Cs3Y2ScS6 (C2/m, no. 12) | r²SCAN+rVV10 | electric field gradient (EFG) V_zz at yttrium nuclei 2.74 ×10²¹ V/m² | yttrium electric field gradient (EFG) asymmetry parameter 0.04 | electric field gradient (EFG) V_zz at scandium nuclei 0.51 ×10²¹ V/m² | scandium electric field gradient (EFG) asymmetry parameter 0.23 | Sc NQCC (absolute value) 2.69 MHz | maximum scandium nuclear quadrupole resonance (NQR) frequency 0.573 MHz
Ba4Si23 (Pm-3n) | r2SCAN | ⟨V_Bader⟩(Ba) 25.7 Å3 | ⟨V_Bader⟩(Si) 19.7 Å3
NaPb2IO6 (Fm-3m, no. 225) | r²SCAN with spin–orbit coupling | valence-band spin splitting 0.00 meV | linear-in-k valence-band spin-splitting parameter 0.00 eV Å | magnitude of the conduction-band spin splitting 0.00 meV | spin-splitting coefficient α_CB 0.00 eV Å
La3AgSiTe7 (P63, no. 173) | r²SCAN+rVV10 | electron band mass 0.59 m_0
K4La3PrSe8 (R-3m, no. 166) | r²SCAN+rVV10 | formation energy -2.08 eV/atom
VTeSe4 (P-1, no. 2) | r²SCAN+rVV10 (remark: metallic, and in good metals electrons carry most of the heat) | bulk-to-shear modulus ratio 1.85 | longitudinal sound velocity v_L 2.76 km s⁻¹ | transverse acoustic velocity 1.55 km s⁻¹ | average elastic wave velocity v_m 1.73 km s⁻¹ | Debye temperature θ_D 176 K | minimum lattice thermal conductivity 0.38 W/(m·K)
Ca4GaSn (C2/c, no. 15) | r2SCAN | ε_2 at 0.5 eV excluding the intraband (Drude) term 18 | ε_2 at 0.75 eV excluding the intraband (Drude) term 19 | ε_2 at 1 eV excluding the intraband (Drude) term 20 | ε_2 at 1.25 eV excluding the intraband (Drude) term 20 | ε_2 at 1.5 eV excluding the intraband (Drude) term 19 | ε_2 at 2 eV excluding the intraband (Drude) term 15
PmZnSbO (P4/nmm, no. 129) | r2SCAN | Sb 5p PDOS per atom integrated over occupied states 4.4 | Sb 5p-band center vs. VBM (occupied states) -2.82 eV | O 2p PDOS per atom integrated over occupied states 4.8 | O 2p-band center vs. VBM (occupied states) -4.63 eV
HgSb2S4 (C2/m, no. 12) | r²SCAN+rVV10 | hole effective mass at 12° from the normal to the bc plane 1.1 m_0 | hole effective mass along the b axis 1.1 m_0 | m_h* (12° from c) 1.4 m_0
La2CrAl3 (R-3m) | r2SCAN | shear modulus 47.4 GPa | Young's modulus 115 GPa | Poisson's ratio (μ) 0.21 | density ρ 5.05 g/cc | bulk modulus B 66.4 GPa | elastic anisotropy (universal index) 0.06
Sr3Ag5In6 (Pmmn, no. 59) | r2SCAN | average net Bader charge per Sr atom 1.37 e | average net Bader charge per Ag atom -0.65 e | average net Bader charge per In atom -0.14 e
Fr3MnO4 (Imm2, no. 44) | r²SCAN+U+rVV10 | magnetization M 0.00 Bohr magnetons per atom
RbBaCrF6 (Imma, no. 74) | r²SCAN+U | Cr–F nearest-neighbor distance 1.89 angstrom | Ba–F nearest-neighbor distance 2.53 angstrom | Rb–F nearest-neighbor distance 2.81 angstrom
Cs3La2PuS6 (C2/m, no. 12) | r²SCAN+rVV10 | Pu local moment 4.75 μB
Mg2AgAl (Cmcm, no. 63) | r2SCAN | C_abs/V of a small sphere in water (400–700 nm) 8.4 μm²/μm³ | C_abs/V of a small sphere in water (700–1350 nm) 2.6 μm²/μm³
HfNbAg (P4/nmm, no. 129) | r2SCAN | ρ × λ (worst axis) 18.4 ×10⁻¹⁶ Ω m²
ordered W0.25Mo0.75 (Cmcm, no. 63) | r2SCAN | W 5d PDOS per atom integrated over occupied states 4.8 | mean energy of the filled tungsten 5d states measured from the Fermi level -3.05 eV | Mo 4d PDOS per atom integrated over occupied states 5.2 | mean energy of the filled molybdenum 4d states measured from the Fermi level -2.99 eV
Ti2Sn3 (Cmce, no. 64) | r2SCAN | formation energy -0.30 eV/atom
Cu2TiGa (F-43m) | r2SCAN | Cu 3d PDOS per atom integrated over occupied states 9.7 | mean energy of the filled copper 3d states measured from the Fermi level -3.57 eV | Ti 3d PDOS per atom integrated over occupied states 3.1 | mean energy of the filled titanium 3d states measured from the Fermi level -2.17 eV | Ga 4s PDOS per atom integrated over occupied states 1.3 | mean energy of the filled gallium 4s states measured from the Fermi level -7.31 eV
Ni2UO2(PO4)2 (C2/m, no. 12) | r²SCAN+U | absolute local spin moment on Ni including SOC 1.72 μB
KPuF6 (P-31c) | HSE06 | computed direct gap E_g^dir 3.84 eV
Sr5Ge3 (I4/mcm, no. 140) | r2SCAN | ε′(633 nm) 15 | imaginary permittivity ε″ at 633 nm 11
Co5Ga6 (Immm, no. 71) | r2SCAN | shear modulus 79.1 GPa | Young's modulus 202 GPa | Poisson's ratio (μ) 0.28 | density ρ 8.68 g/cc | bulk modulus B 153 GPa | elastic anisotropy (universal index) 0.62
Sr2ZnNi2(PO4)4 (P1, no. 1) | HSE06 | computed direct gap E_g^dir 1.45 eV
Sr2LaMg9 (R-3m, no. 166) | r2SCAN | ρ × λ (worst axis) 21.5 ×10⁻¹⁶ Ω m²
HfPdAu2 (Pmmn, no. 59) | r2SCAN | density of electronic states at ε_F 0.39 per eV per atom
LaGaAl2 (Amm2, no. 38) | r2SCAN | average net Bader charge per La atom 1.30 e | average net Bader charge per Ga atom -1.01 e | average net Bader charge per Al atom -0.14 e
CuSe2 (Pnnm, no. 58) | r2SCAN | density of electronic states at ε_F 0.47 per eV per atom
AgHg2GaF8 (C2/m, no. 12) | r2SCAN | electric field gradient (EFG) V_zz at silver nuclei 10.7 ×10²¹ V/m² | silver electric field gradient (EFG) asymmetry parameter 0.79 | electric field gradient (EFG) V_zz at gallium nuclei 4.02 ×10²¹ V/m² | gallium electric field gradient (EFG) asymmetry parameter 0.40 | Ga NQCC (absolute value) 16.6 MHz | maximum gallium nuclear quadrupole resonance (NQR) frequency 8.53 MHz
KVS3 (P21/m, no. 11) | HSE06 | computed direct gap E_g^dir 0.80 eV | computed energy gap including spin-orbit interaction 0.66 eV | computed direct band gap with SOC 0.80 eV
Zr4TiTe8 (C2/m, no. 12) | r²SCAN+rVV10 | Zr 4d PDOS per atom integrated over occupied states 3.0 | mean energy of the filled zirconium 4d states measured from the Fermi level -2.86 eV | Ti 3d PDOS per atom integrated over occupied states 2.9 | mean energy of the filled titanium 3d states measured from the Fermi level -1.90 eV | Te 5s PDOS per atom integrated over occupied states 1.8 | mean energy of the filled tellurium 5s states measured from the Fermi level -11.64 eV
CrFe (Cmme, no. 67) | r2SCAN | ρ × λ (worst axis) 51.7 ×10⁻¹⁶ Ω m²